Simulation summary

Q: What does GLLB-SC give for AlIn2Ga3N6 (Cm) (+1.5% uniaxial strain along [100])?
A: The m$_{h}$* (harmonic average over directions) is 0.442 m₀.

Q: What does PBE give for TiSiC2 (R3m)?
A: The m$_{h}$* (harmonic average over directions) is 1.426 m₀.